Computed values

## YSb in P-6m2
Boltzmann transport at a constant relaxation time (r2SCAN's bands fitted to HSE06's, with spin-orbit coupling) results
(S²σ)_max for electron doping (CRTA, τ = 10 fs, T = 600 K): 45.4 μW/(cm K²)
best-axis power factor S²σ at optimal electron doping at 600 K for a relaxation time of 10 fs: 65.8 μW/(cm K²)
Seebeck coefficient α (no doping, 600 K): 26 uV/K
electron conductivity effective mass m*c (n = 10²⁰ cm⁻³, T = 600 K): 0.23 m_0
S (n-type, 10²⁰ cm⁻³, 600 K, constant τ): -61 uV/K
conductivity effective mass at a hole concentration of 10²⁰ cm⁻³ and 600 K: 0.11 m_0

## Ge2Te3 in P-31m
Boltzmann transport at a constant relaxation time (r2SCAN's bands fitted to HSE06's, with spin-orbit coupling) results
(S²σ)_max for electron doping (CRTA, τ = 10 fs, T = 600 K): 28.3 μW/(cm K²)
best-axis power factor S²σ at optimal electron doping at 600 K for a relaxation time of 10 fs: 30.3 μW/(cm K²)
p-type power factor maximised over carrier concentration at 600 K for a 10 fs scattering time: 28.6 μW/(cm K²)
maximum p-type power factor along the best axis at 600 K (τ = 10 fs): 38.9 μW/(cm K²)
electron conductivity effective mass at n = 10²¹ cm⁻³ and 600 K: 0.43 m_0
Seebeck coefficient at 600 K and an electron concentration of 10²¹ cm⁻³ in the constant relaxation time approximation: -50 uV/K